Formula, Case, Theory, Remark, Result
single NO molecule on pristine free-standing 2D SiO2 (hexagonal bilayer), -, rev-vdW-DF2 on r2SCAN+rVV10 geometries, r2SCAN+rVV10 missed its lab check on the few such cases measured, "adsorption energy (in its physisorption well on the way out, negative if bound) -0.115 eV; adsorption energy (in its physisorption well on the way in, negative if bound) -0.088 eV; energy relative to the free gas (in its well within the opening) -0.041 eV"
atomic Cl on the stepped Mo(321) surface, "1.8 Cl atoms/nm², most stable site", BEEF-vdW on rescaled rev-vdW-DF2 geometries, the same calculation in rev-vdW-DF2 missed its lab check on pure metals, "adsorption energy (Cl taken from gaseous HCl minus ½ H2, negative if exothermic) -2.28 eV"
bare m-HfO2(001) with adsorbed AlCl3, "adsorbed as the whole molecule, 0.95 per square nanometre", ωB97M-V//r2SCAN+rVV10, "not checked against measurements; the surface is metastable, as it has a lower form; at best metastable, as a reacted form is lower in r2SCAN+rVV10", adsorption energy (against half a free Al2Cl6 molecule) -3.06 eV
C/NbSi2(10-12) (Si-terminated surface), "most favorable site, 1.0 C atoms nm⁻²", rev-vdW-DF2, this method missed its lab check on pure metals, "adsorption energy (C taken from gaseous CH4 minus 2 H2, negative if exothermic) 1.76 eV"
"AlCl3 adsorbed on Si(111), with one F on each top Si atom", "coverage 0.87 per nm², intact", r2SCAN+rVV10, not checked against measurements; an idealized termination, adsorption energy (against half a free Al2Cl6 molecule) 0.13 eV
"AlMe2Cl adsorbed on bare tetragonal SrTiO3(001), TiO2-ended", "adsorbed as the whole molecule, 0.83 per square nanometre", HSE06-D3//r2SCAN+rVV10, "not checked against measurements; partly dissociated, with a bond stretched by over 18%; the real surface's reconstruction is left out; at best metastable, as a reacted form is lower in r2SCAN+rVV10", adsorption energy (against half a free [AlMe2Cl]2 molecule) -2.43 eV
AlMe3 adsorbed on amorphous Si3N4 with 4.3 NH2 and 4.3 NH per nm², "adsorbed as the whole molecule, 0.86 per square nanometre", RPBE-D3//r2SCAN+rVV10, "not checked against measurements; one small patch, and a learned potential made the glass; the surface is metastable, as it has a lower form", adsorption energy (against half a free Al2Me6 molecule) -1.09 eV
"AlMe3 adsorbed on fluorinated wurtzite ZnO(0001), with 5.6 bridging F per nm²", "adsorbed as the whole molecule, 0.92 per square nanometre", rev-vdW-DF2//r2SCAN+rVV10, "not checked against measurements; the slab has an unscreened polarization field; at best metastable, as a reacted form is lower in r2SCAN+rVV10; a bond of the surface opens", adsorption energy (against half a free Al2Me6 molecule) -1.16 eV
H-covered AlN(0001)-2×2 with N adatoms, "reaction AlCH3(g) → AlCH3* (adsorption of a growth species), 1.00 nm² cell", HSE06-D3(BJ)//r2SCAN+rVV10, not checked against measurements; a bond of the slab itself opens, adsorption energy (negative if bound) -2.67 eV
isolated NH3 molecule on unsupported graphene with a V6 pore (one hexagon removed) lined by 6 N atoms in place of C, -, HSE06-D3(BJ) on r2SCAN+rVV10 geometries, r2SCAN+rVV10 missed its lab check on the few such cases measured, "adsorption energy (in its physisorption well, negative if bound) -0.360 eV"
B adsorbed on Al/Sc-terminated Al3Sc(111), "most favorable site, 1.1 B atoms nm⁻²", rev-vdW-DF2, this method missed its lab check on pure metals, "adsorption energy (B taken from gaseous BH3 minus 3/2 H2, negative if exothermic) -0.37 eV"
N adatom on Ta(110), "most favorable site, 1.6 N atoms nm⁻²", BEEF-vdW on rescaled rev-vdW-DF2 geometries, the same calculation in rev-vdW-DF2 missed its lab check on pure metals, "adsorption energy (N taken from gaseous NH3 minus 3/2 H2, negative if exothermic) -1.94 eV"
"AlMe2Cl adsorbed on θ-TaN(0001), with a full layer of NH in the places of the next N", "coverage 1.12 per nm², intact", r2SCAN+rVV10, not checked against measurements; an idealized termination, adsorption energy (against half a free [AlMe2Cl]2 molecule) -0.51 eV
AlCl3 on the clean W-terminated WC(0001) surface, "adsorbed as the whole molecule, 1.14 per square nanometre", vdW-DF2, "the same calculation in r2SCAN+rVV10 missed its lab check; at best metastable, as a reacted form is lower in r2SCAN+rVV10", adsorption energy (against half a free Al2Cl6 molecule) -1.15 eV
"AlCl3(ads) on a-Al2O3, OH site density 7.2 /nm²", "adsorbed as the whole molecule, 0.90 per square nanometre", rev-vdW-DF2//r2SCAN+rVV10, "not checked against measurements; one small patch, and a learned potential made the glass; the surface is metastable, as it has a lower form; a bond of the surface opens", adsorption energy (against half a free Al2Cl6 molecule) -1.78 eV
AlMe2Cl on clean Ni(100), "adsorbed as the whole molecule, 1.04 per square nanometre", rev-vdW-DF2, "the same calculation in r2SCAN+rVV10 missed its lab check; at best metastable, as a reacted form is lower in r2SCAN+rVV10", adsorption energy (against half a free [AlMe2Cl]2 molecule) -1.15 eV